Calculated properties

When a Si atom (in C3H9Si; bonded to 3 C, and to O of the surface) of reacted SiMe3F (split into C3H9Si (on O) and F (on Hf)) on hydroxylated monoclinic HfO2(-111), with 2.3 terminal OH and 2.3 bridging OH per nm² (coverage 0.76 per nm²) is calculated with r2SCAN ΔSCF on r2SCAN+rVV10 geometries (remark: not checked against measurements; other products may be lower), the core-level Si 2p3/2 binding-energy shift (relative to Si bonded to F and 3 C in gaseous SiMe3F) is -0.59 eV, the initial-state part of the Si 2p3/2 shift (relative to Si bonded to F and 3 C in gaseous SiMe3F) is 0.64 eV and the final-state (screening) part of the Si 2p3/2 shift (relative to Si bonded to F and 3 C in gaseous SiMe3F) is -1.23 eV.